GAM run on triclinic C10H2F4O2Se (No. 2) (remark: doubtful: it includes the strain energy of another functional's geometry) finished: formation energy = -0.46 eV/atom
DFT (LDA) run on ScNi2Si3 (I4/mmm) (remark: doubtful: it includes the strain energy of another functional's geometry) finished: formation energy = -0.75 eV/atom
DFT-PBEsol run on tetragonal Mo2Ag2CuAl3 (No. 99) finished: formation energy = 0.10 eV/atom
MS1 run on monoclinic CaSeF6 (No. 12) (remark: doubtful: it includes the strain energy of another functional's geometry) finished: formation energy = -2.45 eV/atom
r²SCAN+D3(BJ) run on Zn2GeSn3O6 (Cm) (remark: doubtful: it includes the strain energy of another functional's geometry) finished: formation energy = -1.36 eV/atom
DFT-r2SCAN run on monoclinic Cr7Ga3 (No. 12) (remark: doubtful) finished: formation energy = -0.01 eV/atom
DFT-PBEsol run on Mg4Zn3CdS8 (C2) finished: formation energy = -1.08 eV/atom
BEEF-vdW run on orthorhombic Lu6Zn4CdSi (No. 65) (remark: doubtful: it includes the strain energy of another functional's geometry) finished: formation energy = -0.34 eV/atom
DFT-PBEsol run on tetragonal SrCuAs (No. 109) finished: formation energy = -0.76 eV/atom
WC run on cubic TiFeRhGe (No. 216) finished: formation energy = -0.59 eV/atom
MS1 run on tetragonal Au2AgIn (No. 139) finished: formation energy = -0.16 eV/atom
DFT-PBEsol run on tetragonal BaLuTe2Cl (No. 123) finished: formation energy = -1.67 eV/atom
vdW-DF3-opt2 run on trigonal TaRe2S4Se2 (No. 156) (remark: doubtful: it includes the strain energy of another functional's geometry) finished: formation energy = -0.53 eV/atom
rev-vdW-DF2 run on Ta3B4 (Immm) (remark: doubtful: it includes the strain energy of another functional's geometry) finished: formation energy = -0.77 eV/atom
DFT-r2SCAN run on Pb2MoO4 (I4/mmm) finished: formation energy = -1.51 eV/atom
BEEF-vdW run on cubic V6RuCo (No. 200) finished: formation energy = -0.20 eV/atom
DFT-r2SCAN run on orthorhombic Ag2Tl (No. 63) finished: formation energy = 0.09 eV/atom
DFT-r2SCAN run on tetragonal PbSnZnSe3 (No. 107) finished: formation energy = -0.49 eV/atom
DFT-r2SCAN run on orthorhombic ordered Ba0.25Ca0.75S (No. 65) finished: formation energy = -2.39 eV/atom
DFT-r2SCAN run on ScCu2Al3 (P6/mmm) finished: formation energy = -0.38 eV/atom
MACE-MPA-0 (machine-learned potential) run on Hf2NbSnS8 (P2/m) (remark: doubtful: it includes the strain energy of another functional's geometry) finished: formation energy = -1.08 eV/atom
optB88-vdW run on rhombohedral CoNiS3 (No. 148) finished: formation energy = -0.53 eV/atom
DFT-PBEsol run on orthorhombic SrHgGeSe4 (No. 40) finished: formation energy = -0.78 eV/atom
DFT-r2SCAN run on tetragonal BaMgMnO4 (No. 107) finished: formation energy = -2.40 eV/atom